## trigonal AlPO$_4$(10-10) with a fcc Ag(110) overlayer, coincidence cell 2
r2SCAN+rVV10 with HSE06 band edges results
remark: this method failed a lab check: a barrier's change between two metals on one substrate
electron barrier: 0.852 eV
hole barrier: 6.99 eV

## C-type Pr$_2$O$_3$(110) with a hexagonal Tm(0001) overlayer
r2SCAN+rVV10 with HSE06 band edges results
remark: this method failed a lab check: a barrier's change between two metals on one substrate; 4f levels left out
electron barrier: 0.584 eV
hole barrier: 4.46 eV

## cubic CaTe(100)/tetragonal Ca$_4$As$_2$O(001) heterojunction, coincidence cell 2
r2SCAN+rVV10 with HSE06 band edges results
valence offset (film less substrate): -0.665 eV
conduction offset (film less substrate): -0.500 eV

## F-43m AlSb(110) on Pnma YF3(010)
r2SCAN+rVV10 results
work of separation: 0.609 J/m²
shortest distance across: 1.76 Å
interface dipole: 1.33 eV

## cubic Ge(100) on a cubic PbTiO$_3$(100) substrate
r2SCAN+rVV10 results
work of separation: 1.42 J/m²
shortest distance across: 1.99 Å
interface dipole: 0.785 eV

## orthorhombic CuSbS$_2$(001)/wurtz-stannite Cu$_2$ZnSiS$_4$(010) heterojunction
r2SCAN+rVV10 with HSE06 band edges results
valence offset (film less substrate): 0.150 eV
conduction offset (film less substrate): -0.910 eV

## trigonal Ce$_2$N$_2$Se(01-11) on a cubic MgSe(100) substrate
r2SCAN+rVV10 results
work of separation: 1.06 J/m²
shortest distance across: 2.14 Å
interface dipole: -0.259 eV

## rhombohedral TiNb$_3$O$_6$(10-11) on a β-Ba$_2$TiO$_4$(10-1) substrate
r2SCAN+rVV10 results
work of separation: 1.74 J/m²
shortest distance across: 1.83 Å
interface dipole: 1.23 eV

## Cr/CdSe(0001) interface
DFT (r2SCAN) results
interface energy: 1.43 J/m²

## chalcopyrite CaGeN$_2$(110)/rhombohedral Al$_2$O$_3$(11-23) heterojunction
r2SCAN+rVV10 with HSE06 band edges results
valence offset (film less substrate): 1.85 eV
conduction offset (film less substrate): -2.34 eV

## InOBr on PtSe2
r2SCAN+rVV10 with HSE06 band edges results
electron barrier from the lower sheet into the upper: -0.157 eV

## stack with a mixed oxide of yttrium (75%) and ytterbium (25%) between amorphous SiO$_2$ and amorphous HfO$_2$
DFT (r2SCAN) results
remark: a learned potential made the glass
threshold shift: -0.327 V
added thickness: 2.52 Å
energy per cation from its crystalline oxide: -0.039 eV